DFT-HSE06 run on LiCu2AsS4 (space group I-42m) finished: V/N = 19.1 A^3/atom
the Boltzmann equation for a metal (on r2SCAN's electron-phonon coupling, with PBEsol's spin-orbit correction) run on LiPt3Be2 (space group P4/mmm), spin-orbit: if heavy finished: phonon-limited electrical resistivity at 300 K (r2SCAN, including any spin-orbit correction) = 3.37 μΩ cm, phonon-limited resistivity along the most conductive direction at 300 K = 3.13 μΩ cm, electrical resistivity anisotropy ratio (max/min) = 1.27, r2SCAN electron mean free path at 300 K, including any spin-orbit correction = 52.1 nm, Drude momentum relaxation time of electrons at 300 K in r2SCAN, with any spin-orbit coupling correction included = 39.1 fs, r2SCAN resistivity of a square wire of width 8 nm at 300 K, including any spin-orbit correction = 21.1 μΩ cm
r2SCAN+rVV10 run on MgAg2GeTe4 (space group I-4) finished: heat of formation = -0.29 eV/atom
HSE06+D3 run on Zn3WN4 (space group Pmn21) finished: heat of formation = -0.29 eV/atom
r2SCAN+rVV10 run on bismuth indium tantalum oxide (BiInTa2O8) (space group P2/c) finished: theoretical band-gap energy = 3.64 eV
DFT-r2SCAN run on β1-NiZn (space group P4/mmm), (100) surface, no spin finished: surface energy per unit area = 2.03 J m-2
optB86b-vdW run on Ge2Se (space group Cmcm) finished: crystallographic density D_x = 4.98 g/cm3, E_hull (compound itself excluded from the hull) = 82 meV/atom, Fermi-level density of states = 0.07 per eV per atom
DFT-r2SCAN run on V-Mn-Co-Ga compound VMnCoGa (space group F-43m) finished: bulk modulus K = 89 GPa
DFT-r2SCAN run on strontium bismuth telluride (SrBi2Te4) (space group R-3m) finished: theoretical band-gap energy = 1.06 eV
r2SCAN+rVV10 run on Ga6Cs2Ge3Te14 (space group P-3m1), (0001) face finished: surface energy per unit area = 0.29 J m-2
DFT-r2SCAN run on HgCu2SiSeS3 (space group Cm), (010) face finished: surface energy per unit area = 0.49 J m-2
DFT-HSE06 run on lithium niobium oxide (LiNb2O5) (space group P1) finished: theoretical E_g^dir = 1.78 eV
HSE06 with independent particles run on In2Si2O7 (space group C2/m) finished: HSE06 Abbe number = 56.3, ε_∞ (HSE06-IPA) = 2.95
r2SCAN+rVV10 run on Hf3C2O (space group C2/m) finished: second-largest principal plasma energy ħω_p as a fraction of the largest = 0.71, planar-surface α_s = 41 %, visible light transmittance of a film 10 nm thick = 54 %, plasmonic figure of merit −ε′/ε″ at 633 nm = 0.63, reflectance R at λ = 633 nm = 59 %, reflectivity difference ΔR between polarisations at λ = 633 nm = 20 points
DFT-r2SCAN run on copper zirconium selenide (Cu2ZrSe3) (space group C2/m) finished: ε_elec from r2SCAN = 10.78
DFT-r2SCAN run on rocksaline MoMgN2 (remark: or more) finished: heaviest principal electron mass = 50 mₑ